Calculated properties

Task: estimate the r2SCAN+rVV10 on rev-vdW-DF2 geometries result for an ordered monolayer of the amine C6H7N (R-NH2 → RNH2*, R = phenyl) on Cu(111) (clean surface) (3.64 molecules per nm², 1 per cell) (remark: not checked against measurements).
Answer: average reaction energy per adsorbate (uncoated surface and gas as reference, negative = favourable) -1.02 eV and work function of the unfunctionalized surface 4.95 eV

Task: estimate the BEEF-vdW on rev-vdW-DF2 geometries result for an ordered monolayer of the phosphonic acid C11H25O3P (R-PO(OH)2 → RPO3H* + H*, R = undecyl, H* on a surface anion) on unmodified HfO2(001) in the monoclinic phase (3.79 molecules per nm², 1 per cell) (remark: not checked against measurements; includes a rearrangement of the surface).
Answer: average reaction energy per adsorbate (uncoated surface and gas as reference, negative = favourable) -3.24 eV

Q: What does r2SCAN+rVV10 on rev-vdW-DF2 geometries give for an ordered monolayer of the amine C4H11N (R-NH2 → RNH2*, R = butyl) on bare α-Al2O3(0001) (5.11 molecules per nm², 1 per cell) (remark: not checked against measurements)?
A: The average reaction energy per adsorbate (uncoated surface and gas as reference, negative = favourable) is -1.83 eV.